anatase TiO₂, N dopant on an O site, spin state with total moment 2 μB for defect charge +3 and 1 μB for defect charge +2, metastable form of the defect at charge +2 by HISS + one-dimensional multiphonon theory with HSE06 coupling (remark: one charge is never the lowest (negative U); from an extrapolated curve; such values missed their lab check badly, and real capture can be far faster) -> electron-capture cross section of the +3 charge state at 300 K, direct multiphonon process 2.5e-14 cm²
β-Si₃N₄, C-Ge pair (C_Si–Ge_Si), spin-polarized, total moment 1 μB at charge state -1 and 0 μB at charge state -2 by DD-r²SCAN + one-dimensional multiphonon theory with HSE06 coupling (remark: such values missed their lab check badly, and real capture can be far faster) -> electron-capture cross section of the -1 charge state at 300 K, direct multiphonon process 3.4e-17 cm²
wurtzite GaN in P63mc, P on N's site next to interstitial F, net spin 1 μB at charge +2 and 0 μB at charge +1, in a metastable form at charge +1 by HSE06 + one-dimensional multiphonon theory (remark: it has rearranged away from the named sites; one charge is never the lowest (negative U); depends on where the coupling is taken; such values missed their lab check badly, and real capture can be far faster) -> direct non-radiative multiphonon capture cross-section for holes at 300 K, defect initially in charge state +1 2.5e-20 cm², direct non-radiative multiphonon capture cross-section for holes at 150 K, defect initially in charge state +1 1.3e-21 cm², direct non-radiative multiphonon capture cross-section for holes at 450 K, defect initially in charge state +1 1.6e-19 cm², Cp (300 K, direct multiphonon capture, defect charge q = +1 before capture) 2.5e-13 cm³/s, Ea(σp) near 300 K, q = +1 before capture 0.12 eV
monoclinic HfO₂ in P2₁/c, F-Ti pair (F_O–Ti_Hf), O site, CN = 3 (Hf), d_avg = 2.08 Å, M = 0 μB (q = +1), 1 μB (q = 0), metastable at q = 0 by r²SCAN + one-dimensional multiphonon theory with HSE06 coupling (remark: from an extrapolated curve; other routes probably dominate; depends on where the coupling is taken; such values missed their lab check badly, and real capture can be far faster) -> electron-capture cross section of the +1 charge state at 300 K, direct multiphonon process 1.7e-14 cm²
w-AlN, Sc-H pair (Sc_Al–Hᵢ), spin state with total moment 0 μB for defect charge +1 and 1 μB for defect charge 0, metastable form of the defect at charge 0 by r²SCAN + one-dimensional multiphonon theory with HSE06 coupling (remark: one charge is never the lowest (negative U); such values missed their lab check badly, and real capture can be far faster) -> electron-capture cross section of the +1 charge state at 300 K, direct multiphonon process 8e-14 cm²
4H-SiC, O-vacancy pair (O_C–Va_C), hk configuration on C sites, total magnetic moment 1 μ_B for q = +3 and 0 μ_B for q = +2 by HSE06 + one-dimensional multiphonon theory (remark: one charge is never the lowest (negative U); the pair isn't bound at some charges; the repulsion is overstated; such values missed their lab check badly, and real capture can be far faster) -> direct non-radiative multiphonon capture cross-section for holes at 300 K, defect initially in charge state +2 1.8e-20 cm², direct non-radiative multiphonon capture cross-section for holes at 150 K, defect initially in charge state +2 6.4e-22 cm², direct non-radiative multiphonon capture cross-section for holes at 450 K, defect initially in charge state +2 8.6e-20 cm², Cp (300 K, direct multiphonon capture, defect charge q = +2 before capture) 1.6e-13 cm³/s, Ea(σp) near 300 K, q = +2 before capture 0.11 eV
beta-Ga₂O₃ in C2/m, Pd dopant on a Ga site, at the Ga site with 6 O neighbors (average distance 2.00 Å), spin moment 1 μB in the 0 charge state and 2 μB in the -1 charge state by r²SCAN + one-dimensional multiphonon theory with HSE06 coupling (remark: such values missed their lab check badly, and real capture can be far faster) -> electron-capture cross section of the 0 charge state at 300 K, direct multiphonon process 9.2e-17 cm²
wurtzite ZnO in P63mc, vanadium (V, which isn't a vacancy) on Zn's site, net spin 1 μB at charge +2 and 2 μB at charge +1 by HISS + one-dimensional multiphonon theory with HSE06 coupling (remark: other routes probably dominate; such values missed their lab check badly, and real capture can be far faster) -> electron-capture cross section of the +2 charge state at 300 K, direct multiphonon process 6.5e-17 cm², direct non-radiative multiphonon capture cross-section for holes at 300 K, defect initially in charge state +1 1.1e-20 cm²
tetragonal SrTiO₃, Os dopant on a Ti site, spin-polarized, total moment 0 μB at charge state +4 and 1 μB at charge state +3 by r²SCAN + one-dimensional multiphonon theory with HSE06 coupling (remark: the carrier changes its orbital on the way; depends on the cell's size; may include a distortion of the host itself; from an extrapolated curve; other routes probably dominate; such values missed their lab check badly, and real capture can be far faster) -> electron-capture cross section of the +4 charge state at 300 K, direct multiphonon process 8.5e-21 cm²
low quartz (SiO₂), F-vacancy pair (F_O–Va_O), spin state with total moment 1 μB for defect charge 0 and 0 μB for defect charge -1, metastable form of the defect at charge 0 by HISS + one-dimensional multiphonon theory with HSE06 coupling (remark: it has rearranged away from the named sites; one vibration describes it poorly; near or past the s-wave limit, so it only shows fast capture; such values missed their lab check badly, and real capture can be far faster) -> electron-capture cross section of the 0 charge state at 300 K, direct multiphonon process 1.8e-13 cm²
theta-Al₂O₃, F dopant on an O site, O site, CN = 3 (Al), d_avg = 1.79 Å, M = 0 μB (q = +1), 1 μB (q = 0), metastable at q = +1 by HSE06 + one-dimensional multiphonon theory (remark: one charge is never the lowest (negative U); from an extrapolated curve; other routes probably dominate; such values missed their lab check badly, and real capture can be far faster) -> electron-capture cross section of the +1 charge state at 300 K, direct multiphonon process 3.6e-17 cm², electron-capture cross section of the +1 charge state at 150 K, direct multiphonon process 3.5e-19 cm², electron-capture cross section of the +1 charge state at 450 K, direct multiphonon process 5e-16 cm², direct multiphonon electron capture coefficient at 300 K for the defect in charge state +1 6.8e-10 cm³/s, Ea of the electron capture cross section around 300 K, defect initially in charge state +1 0.18 eV
zinc-blende ZnSe, As dopant on a Se site, spin-polarized, total moment 0 μB at charge state +1 and 1 μB at charge state 0 by r²SCAN + one-dimensional multiphonon theory with HSE06 coupling (remark: one vibration describes it poorly; one charge would lose its carrier to a band; from an extrapolated curve; such values missed their lab check badly, and real capture can be far faster) -> direct non-radiative multiphonon capture cross-section for holes at 300 K, defect initially in charge state 0 1.6e-21 cm²
ZB InP, Sb dopant on an In site, spin-polarized, total moment 1 μB at charge state +1 and 0 μB at charge state 0 by r²SCAN + one-dimensional multiphonon theory with HSE06 coupling (remark: such values missed their lab check badly, and real capture can be far faster) -> electron-capture cross section of the +1 charge state at 300 K, direct multiphonon process 2.6e-13 cm²
diamond cubic Si in Fd-3m, Sb on Si's site next to Te on Si's site, net spin 0 μB at charge +1 and 1 μB at charge 0 by r²SCAN + one-dimensional multiphonon theory with HSE06 coupling (remark: it has rearranged away from the named sites; depends on the cell's size; from an extrapolated curve; near or past the s-wave limit, so it only shows fast capture; such values missed their lab check badly, and real capture can be far faster) -> electron-capture cross section of the +1 charge state at 300 K, direct multiphonon process 3e-13 cm²
zinc-blende GaAs in F-43m, S on As's site next to interstitial H, net spin 0 μB at charge +2 and 1 μB at charge +1, in a metastable form at charge +1 by DD-r²SCAN + one-dimensional multiphonon theory with HSE06 coupling (remark: one charge is never the lowest (negative U); the pair isn't bound at some charges; from an extrapolated curve; such values missed their lab check badly, and real capture can be far faster) -> electron-capture cross section of the +2 charge state at 300 K, direct multiphonon process 1.8e-13 cm²
rutile SnO₂, N dopant on an O site, spin-polarized, total moment 1 μB at charge state 0 and 0 μB at charge state -1 by HSE06 + one-dimensional multiphonon theory (remark: other routes probably dominate; such values missed their lab check badly, and real capture can be far faster) -> direct non-radiative multiphonon capture cross-section for holes at 300 K, defect initially in charge state -1 7.9e-19 cm², direct non-radiative multiphonon capture cross-section for holes at 150 K, defect initially in charge state -1 1.8e-19 cm², direct non-radiative multiphonon capture cross-section for holes at 450 K, defect initially in charge state -1 4.4e-18 cm², Cp (300 K, direct multiphonon capture, defect charge q = -1 before capture) 7.8e-12 cm³/s, Ea(σp) near 300 K, q = -1 before capture 0.09 eV
diamond (C), substitutional Pd dopant, spin-polarized, total moment 0 μB at charge state +2 and 1 μB at charge state +1 by DD-r²SCAN + one-dimensional multiphonon theory with HSE06 coupling (remark: other routes probably dominate; such values missed their lab check badly, and real capture can be far faster) -> direct non-radiative multiphonon capture cross-section for holes at 300 K, defect initially in charge state +1 1.1e-24 cm²
bixbyite In₂O₃ in Ia-3, N interstitial, spin state with total moment 1 μB for defect charge +4 and 0 μB for defect charge +3, metastable form of the defect at charge +3 by HSE06 + one-dimensional multiphonon theory (remark: the same atoms are lower as another defect; from an extrapolated curve; near or past the s-wave limit, so it only shows fast capture; such values missed their lab check badly, and real capture can be far faster) -> electron-capture cross section of the +4 charge state at 300 K, direct multiphonon process 2.1e-13 cm², electron-capture cross section of the +4 charge state at 150 K, direct multiphonon process 2.7e-13 cm², electron-capture cross section of the +4 charge state at 450 K, direct multiphonon process 1.8e-13 cm², direct multiphonon electron capture coefficient at 300 K for the defect in charge state +4 5.3e-06 cm³/s, Ea of the electron capture cross section around 300 K, defect initially in charge state +4 -0.01 eV
wurtzite BeO in P6₃mc, F dopant on an O site, spin state with total moment 1 μB for defect charge -2 and 0 μB for defect charge -3, metastable form of the defect at charge -2 by HISS + one-dimensional multiphonon theory with HSE06 coupling (remark: it has rearranged away from the named sites; one charge is never the lowest (negative U); one vibration describes it poorly; the repulsion is overstated; depends on where the coupling is taken; such values missed their lab check badly, and real capture can be far faster) -> electron-capture cross section of the -2 charge state at 300 K, direct multiphonon process 2.8e-20 cm²
hexagonal La₂O₃ in P-3m1, vanadium dopant on a La site, spin-polarized, total moment 0 μB at charge state +2 and 1 μB at charge state +1 by DD-r²SCAN + one-dimensional multiphonon theory with HSE06 coupling (remark: from an extrapolated curve; other routes probably dominate; depends on where the coupling is taken; such values missed their lab check badly, and real capture can be far faster) -> electron-capture cross section of the +2 charge state at 300 K, direct multiphonon process 2.5e-20 cm²
Si₂N₂O in Cmc2₁, F dopant on an O site, spin state with total moment 1 μB for defect charge 0 and 0 μB for defect charge -1, metastable form of the defect at charge 0 by r²SCAN + one-dimensional multiphonon theory with HSE06 coupling (remark: one charge is never the lowest (negative U); it has rearranged away from the named sites; one vibration describes it poorly; near or past the s-wave limit, so it only shows fast capture; depends on where the coupling is taken; such values missed their lab check badly, and real capture can be far faster) -> electron-capture cross section of the 0 charge state at 300 K, direct multiphonon process 2.1e-13 cm²
diamond-cubic Ge in Fd-3m, As on Ge's site next to P on Ge's site, net spin 1 μB at charge +1 and 0 μB at charge 0, in a metastable form at charge 0 by HISS + one-dimensional multiphonon theory with HSE06 coupling (remark: the pair isn't bound at some charges; such values missed their lab check badly, and real capture can be far faster) -> direct non-radiative multiphonon capture cross-section for holes at 300 K, defect initially in charge state 0 1.9e-17 cm²
monoclinic ZrO₂ in P2₁/c, Pd dopant on a Zr site, spin-polarized, total moment 0 μB at charge state 0 and 1 μB at charge state -1 by DD-r²SCAN + one-dimensional multiphonon theory with HSE06 coupling (remark: from an extrapolated curve; such values missed their lab check badly, and real capture can be far faster) -> electron-capture cross section of the 0 charge state at 300 K, direct multiphonon process 2.1e-23 cm²
zinc-blende GaP in F-43m, Ga on P's site, net spin 2 μB at charge 0 and 1 μB at charge -1 by HSE06 + one-dimensional multiphonon theory (remark: the spin is unsure; the carrier changes its orbital on the way; from an extrapolated curve; other routes probably dominate; such values missed their lab check badly, and real capture can be far faster) -> direct non-radiative multiphonon capture cross-section for holes at 300 K, defect initially in charge state -1 1.7e-18 cm², direct non-radiative multiphonon capture cross-section for holes at 150 K, defect initially in charge state -1 5.5e-20 cm², direct non-radiative multiphonon capture cross-section for holes at 450 K, defect initially in charge state -1 1.9e-17 cm², Cp (300 K, direct multiphonon capture, defect charge q = -1 before capture) 2.5e-11 cm³/s, Ea(σp) near 300 K, q = -1 before capture 0.15 eV